Calculations on the reaction H* + H* → H2(g) (recombinative desorption) at two top atoms that face each other across a trough (Ga-H and As-H) on otherwise clean GaAs(110) surface (surface cell area 1.35 nm²) with r²SCAN+rVV10 yield a H-H distance at the transition state (a bond that the reaction forms) of 1.23 Å, a Ga-H distance at the transition state (a bond that the reaction breaks) of 1.74 Å, a As-H distance at the transition state (a bond that the reaction breaks) of 1.72 Å and a lower bound on the transition state's imaginary frequency of 1105 cm-1.